Computed values

Within DFT-PBEsol, SnGe2SiO8 in Pmmm is found to have a calculated band-gap energy of 1.13 eV.
rhombohedral TiGe in R-3m was studied in DFT-PBEsol, where its calculated band-gap energy equals 0.00 eV.
Within DFT-HSE06, orthorhombic SrCl₂ in Pnnm is found to have a calculated band-gap energy of 6.76 eV. When SrCl2 (Fm-3m) is measured, the band gap is 7.5 eV.
orthorhombic CdGeCS in Pmm2 (with the lattice vectors of ZnGeCS) was studied in HSE06+D3(BJ), where its calculated band-gap energy equals 0.73 eV.
Within DFT-HSE06, an ultrathin sheet of MnBi₂Se₄ is found to have a calculated band-gap energy of 1.49 eV.
Within DFT-PBE, PX-phase PbTiO₃ is found to have a calculated band-gap energy of 2.22 eV.
Within DFT-PBE, monoclinic GeSi₂C₂Sn in Cm (-1.5% (100) biaxial strain) is found to have a calculated band-gap energy of 0.00 eV.
hexagonal-diamond Ge in P6₃/mmc was studied in B3LYP, where its calculated band-gap energy equals 0.86 eV.